Calculated properties

Within PBEsol ΔSCF on r²SCAN+rVV10 geometries, a Cl atom (bonded to 3 Ti of the surface) of reacted SiMe3Cl (split into C3H7Si (on Ti), 2 × H (on Ti) and Cl (on Ti)) on bare Ti(0001) (coverage 0.84 per nm²) (remark: its lab check passed, but had no case like this; other products may be lower) is found to have a binding energy of the Cl 2p3/2 photoemission line (zero at the Fermi level, calibrated using one measured line) of 199.59 eV.

A Cl atom (bonded to Hf, and to Ta of the surface; one of 2 alike) of intact adsorbed HfCl4 on bare Ta(110) (coverage 0.81 per nm²) was studied in r²SCAN ΔSCF on r²SCAN+rVV10 geometries (remark: its lab check passed, but had no case like this; partly dissociated, with a bond stretched by over 18%), where its binding energy of the Cl 2p3/2 photoemission line (zero at the Fermi level, calibrated using one measured line) equals 199.34 eV.